DFT results

Crystal; Case; Functional; Remark; Result
antipolar Pbca polymorph of HfO2 co-substituted with aluminum (12.5% of metal sites) and germanium (6.25% of metal sites) and compensated by oxygen vacancies (3.12% of oxygen sites); relaxed lattice parameters and positions (zero stress), one Hf26Al4Ge2O62 SQS, no configurational averaging; r²SCAN+rVV10; "not checked against measurements; the polar phase is strongly distorted"; total energy relative to the ferroelectric orthorhombic phase (Pca21) 2.4 meV per formula unit
gaseous SBr2; name: sulfur dibromide; ωB97M-V without VV10//ωB97X-D3(BJ); -; electric dipole moment 0.05 D
Be-doped polar orthorhombic ZrO2 (Pca2₁) with Be on 3.12% of cation sites and charge-compensating vacancies on 1.56% of O sites; ε_biax = -2%, (001) film, one Zr31BeO63 SQS, monodomain, axes: 1 long, 3 along P (P = 0 in fluorite); DFT-PBEsol; not checked against measurements; "piezoelectric constant e31 -0.63 C/m²; piezoelectric constant e32 -1.90 C/m²; piezoelectric constant e15 0.13 C/m²; piezoelectric constant e24 0.89 C/m²"
reaction Mo(acac)* → Mo* + acac* on Mo(110); acac: acetylacetonate; harmonic transition-state theory on optB88-vdW//rev-vdW-DF2; "the same calculation in rev-vdW-DF2 missed its lab check on barriers; the barrier may be far too high, as the path may not begin at the reactant's lowest pose"; "200 °C forward rate constant, log10(k/s⁻¹) 6.8; 300 °C forward rate constant, log10(k/s⁻¹) 7.8; 400 °C forward rate constant, log10(k/s⁻¹) 8.5; log10 kb (s⁻¹ per site, unit coverages) at 300 °C 5.8"